Computed values

Calculations on the reaction O-H* + SnCl4 → O-SnCl3* + HCl on methylated amorphous SiO2 (a model of SiOCH), with 2.8 Si-CH3 and 1.4 OH per nm² (1.45 nm² cell, gas at 10 Pa) with transition-state theory on optB88-vdW//r2SCAN+rVV10 (remark: r2SCAN+rVV10 missed its lab check on sticking probabilities; one patch of a glass that a learned potential made; the slab may have a lower form) yield a Arrhenius activation energy of the reaction from the adsorbed state (250 °C) of 0.63 eV, a log10 of the rate constant of the reaction from the adsorbed state in s⁻¹ (250 °C) of 6.4, a log10 of the reverse rate constant in s⁻¹ (250 °C) of 9.1 and a log10 of the reaction probability per collision (250 °C) of -5.1.
Calculations on the reaction Ru(EtCp)* + H2 → RuH(EtCp)* + H* (with that H on an atom that held the fragment) on β-Si3N4(0001) with 6.0 OH and 6.0 NH per nm², carrying the product of O-H* + Ru(EtCp)2 → O-Ru(EtCp)* + EtCpH (1.50 nm² slab cell, gas phase at 10 Pa) with transition-state theory on ωB97M-V//r2SCAN+rVV10 (remark: not checked against measurements; includes a rearrangement of the surface; the slab has a lower form) yield a Arrhenius activation energy of the reaction from the adsorbed state (250 °C) of 0.97 eV, a log10 of the rate constant of the reaction from the adsorbed state in s⁻¹ (250 °C) of 3.4 and a log10 of the forward rate per site in s⁻¹, ignoring the reverse reaction (250 °C) of -3.5.
With transition-state theory on r2SCAN+rVV10, we obtain for the reaction Hf(NMe2)4 → C8H23HfN4* + H* (by C-H scission; Hf(NMe2)4 = tetrakis(dimethylamido)hafnium) at a full inhibitor layer of (dimethylamino)trimethylsilane (bound by SiMe3(NMe2) → SiC5H14N* + ½ H2; 2.0 per nm²), less one molecule per cell, on bare W(110) (1.48 nm² cell, gas at 10 Pa) (remark: not checked against measurements; an unconfirmed saddle; with estimated vibrations) a Arrhenius activation energy of the reaction from the adsorbed state (250 °C) of 0.34 eV, a log10 of the prefactor of the reaction from the adsorbed state in s⁻¹ (250 °C) of 13.1, a log10 of the rate constant of the reaction from the adsorbed state in s⁻¹ (250 °C) of 9.8, a log10 of the reverse rate constant in s⁻¹ (250 °C) of 4.6 and a log10 of the reaction probability per collision (250 °C) of 0.0.
With transition-state theory on r2SCAN+rVV10, we obtain for the reaction C2H5O* + H2O → EtOH + OH* at a full inhibitor layer of ethanol (bound by EtOH → C2H5O* + ½ H2; 5.7 per nm²) on Ru (0001), bare (1.57 nm² slab cell, gas phase at 10 Pa) (remark: this method missed its lab check on layers' densities and losses; a barrierless path may exist; includes a rearrangement of the surface) a Arrhenius activation energy of the reaction from the adsorbed state (250 °C) of 0.07 eV, a log10 of the prefactor of the reaction from the adsorbed state in s⁻¹ (250 °C) of 12.6 and a log10 of the rate constant of the reaction from the adsorbed state in s⁻¹ (250 °C) of 11.9.